* a-InGaZnO<sub>4</sub> cooled at a rate of 3 × 10¹² K/s, O atom (bonded to 2 In and 1 Ga at 1.88 to 2.20 Å), defect-free, quenched sample 4: HSE06 on r2SCAN geometries (remark: such values missed their lab check; a learned potential made the glass) ¹⁷O quadrupolar coupling constant C_Q 5.81 MHz